Simulation summary

With HSE06, we obtain for In4Ga4P7As in P1 a calculated widest gap in the density of states around E_F of 1.488 eV and a calculated HOMO-LUMO gap of 1.488 eV.
Calculations on P substituting for Se (site 1 of 3) in Zn7S4Se3 in R3m (1 in 9) with r2SCAN yield a substitution energy E_sub of 2.0 eV.